Calculated properties

When the reaction RuCl₂(CO)₃* + Zn* → RuCl(CO)₃* + ZnCl* on the Ru(0001) surface is calculated with harmonic transition-state theory on RPBE//rev-vdW-DF2 (remark: a ligand is bound by another atom than usual; only an estimate, as no saddle converged), the log10 of the backward rate constant in s⁻¹ (300 °C, per site at unit coverages) is 4.9.
When the reaction MoH2(EtCp)* → MoH(EtCp)* + H* on Mo(110) is calculated with harmonic transition-state theory on optB88-vdW//rev-vdW-DF2 (remark: the same calculation in rev-vdW-DF2 missed its lab check on barriers; an adsorbate's ring lies on the surface, and has nearly left its metal), the log10 of the backward rate constant in s⁻¹ (300 °C, per site at unit coverages) is 11.0.